LAK on r²SCAN geometries gives a Zn atom (bonded to 3 O; to 4 O without the defect; 3.11 Å from the defect) at an O vacancy holding one H (charge +1; as H on metal; the missing O was bonded to 1 In and 3 Zn; nearest metals In at 2.0 Å, Zn at 2.1 Å, Zn at 2.3 Å, Zn at 3.1 Å and Zn at 3.2 Å) in amorphous In-Zn oxide (In:Zn = 1:5) (remark: such values missed their lab check; a learned potential made the glass) an electric quadrupole interaction constant C_Q(⁶⁷Zn) of 55.6 MHz.
HSE06 on r²SCAN geometries gives a Zn atom (bonded to 4 O; 3.18 Å from the defect) at interstitial H (charge -1; as H on metal; nearest metals Zn at 1.6 Å, Ga at 2.6 Å, Zn at 2.7 Å, Zn at 3.0 Å and Ga at 3.0 Å) in amorphous ternary oxide containing gallium and zinc in a mole ratio of 1 to 5 (remark: such values missed their lab check; a learned potential made the glass; usually not the lowest form at this charge; includes a lasting rearrangement of the glass) an electric quadrupole interaction constant C_Q(⁶⁷Zn) of 14.4 MHz.
r²SCAN with semicore states gives a Zn atom (bonded to 4 O at 1.95 to 2.03 Å) in amorphous In-Zn oxide (In:Zn = 1:2) (defect-free, quenched sample 5) (remark: such values missed their lab check; a learned potential made the glass) an electric quadrupole interaction constant C_Q(⁶⁷Zn) of 24.6 MHz.
HSE06 on r²SCAN geometries predicts that a Zn atom (neighbours O at 1.98, 2.03, 2.13 and 2.39 Å; H at 1.69 Å; nearest metal Zn at 2.84 Å; 1.69 Å from the defect) at interstitial H (charge -1; as H on metal; nearest metals Zn at 1.7 Å, Zn at 1.9 Å, Zn at 2.0 Å, Zn at 3.1 Å and Zn at 3.4 Å) in amorphous 1:3:6 indium-gallium-zinc oxide (remark: such values missed their lab check; a learned potential made the glass; usually not the lowest form at this charge; includes a lasting rearrangement of the glass) has an electric quadrupole interaction constant C_Q(⁶⁷Zn) of -20.1 MHz and a quadrupolar asymmetry parameter ηQ of 0.38.